First-principles data

Compound; Symmetry; System; Method; Result
cubic B4 Be1; Im-3m, #229; -; r2SCAN meta-GGA; compression modulus 201 GPa
monoclinic O1 S5 Zr3; Cm, #8; -; HSE06 hybrid DFT; "HSE06 minimum same-k energy spacing from the lowest conduction band to the next near the conduction band minimum (up to 5 eV) 0.39 eV; limited electron density-of-states effective mass (HSE06) 0.95 m0"
tetragonal O6 Pt2 V1; I4/m, #87; temperature: 300, grain: 50; Boltzmann equation in PET-OMat, on a structure that the potential relaxed and DFT didn't; direction-averaged κL for 50 nm grains at 300 K from the phonon BTE with an MLIP 6.90 W/(m K)
orthorhombic Ba12 Hf6 O36 Ti1 Zr5; Pmmm, #47; -; DFT (PBEsol); volume 14.3 A^3/atom
BaCu2O4; I41/a; temperature: 300; Boltzmann equation in PET-MAD, on a structure that the potential relaxed and DFT didn't; "relative weight of the Wigner coherence term in κ_lat at 300 K (BTE with an ML interatomic potential) 4.83 %; 4-phonon scattering normalised by total scattering for heat-transporting modes at 300 K (phonon Boltzmann equation, MLFF) 5.0 %; phonon mean free path at 50% cumulative lattice thermal conductivity at 300 K (BTE, machine-learning potential) 38.2 nm; 300 K lattice thermal conductivity (LTC) along a from the Peierls–Boltzmann equation using a machine-learned potential 6.48 W/(m K); κ_lat along the b axis at 300 K from the phonon Boltzmann equation with a machine-learned potential 6.48 W/(m K); phonon thermal conductivity along the c axis at 300 K from the BTE with an ML potential 5.72 W/(m K)"
Cs4OF2; Cmmm; -; r²SCAN+rVV10; formation energy per atom -2.18 eV/atom
(001) monoclinic C3 Cr2 U2 surface; C2/m, #12; nonmagnetic calculation; DFT (PBEsol); work function 3.73 eV
(130) monoclinic As2 In1 Se6 surface; C2/c, #15; -; r²SCAN+rVV10; work function 5.42 eV